Computed values

Task: estimate the PET-OMAD-S+D3(BJ) (machine-learned potential) result for In5GaTe2Se4 in P3m1.
Answer: Hill shear modulus 16.55 GPa, Young's modulus (Voigt–Reuss–Hill average) 42.50 GPa, C11 64.17 GPa, C12 23.34 GPa, C13 17.46 GPa and C33 52.41 GPa